Ti<sub>x</sub>Zr<sub>1−x</sub>S<sub>3</sub> (x = 0.733) in P2<sub>1</sub>/m, random-alloy phase by r2SCAN+rVV10 → heat of mixing 7.8 meV per atom, alloy interaction parameter 0.160 eV per shared site, theoretical density 3.36 g cm⁻³, volume in excess of the Vegard's law prediction 0.3 %
wurtzite GaN, Sn<sub>Ga</sub>-Ca<sub>Ga</sub> pair by DFT (r2SCAN) → lowest energy found at a separation of 4.5 Å relative to the nearest-neighbor pair (charge state 0) 0.11 eV
orthorhombic AgLaSSe<sub>2</sub>Sr in Cmcm, V<sub>Se</sub> by DD-RSH-CAM (remark: further charges may be stable) → (+2/+1) CTL above the VBM 1.36 eV, (+2/+1) CTL below the CBM 1.19 eV, (+1/0) CTL above the VBM 1.75 eV, (+1/0) CTL below the CBM 0.81 eV
zincblende AlAs in F-43m, V<sub>As</sub>-O<sub>As</sub> pair by DFT (r2SCAN) (remark: the host may rearrange around O_As–v_As(+2); O_As–v_As can rearrange into a lower defect; at or just beyond a band edge in HSE06) → (+4/+2) CTL above the VBM -0.32 eV
H-BLaO<sub>3</sub>, F<sub>O</sub>, Wyckoff 4f, x = 0.34, y = 0.02, z = 0.67 by r2SCAN with HSE06 band edges → photoluminescence linewidth at room temperature for recombination of a valence-band hole with the defect in charge state -1 0.86 eV
hexagonal Rb<sub>3</sub>Sb in P6<sub>3</sub>/mmc, V<sub>Sb</sub> by r2SCAN+rVV10 with HSE06 band edges (remark: further charges may be stable) → zero-phonon energy for electron capture at a centre of charge +2 0.44 eV, Franck–Condon shift for electron capture at charge +2 0.14 eV, E<sub>em</sub> (radiative e⁻ capture, initial charge +2) 0.31 eV, emission linewidth at room temperature for electron capture by the +2 charge state 0.20 eV
monoclinic ordered CuAlTe<sub>0.5</sub>Se<sub>1.5</sub> in C2, (20-1) face, terminated by Se over Al, from the bulk band edges by DFT (r2SCAN) → electron affinity 3.95 eV
cubic CoLa<sub>4</sub>Mg in F-43m, (110) face, terminated by Mg over 5 La by DFT (r2SCAN) → vacuum work function 2.82 eV